crystal  symmetry  system  theory  WF [eV]
Ga2 In3 Se2 Te3  I4/mmm, #139  (100) facet, film 6.2 angstroms in thickness  HSE06  4.58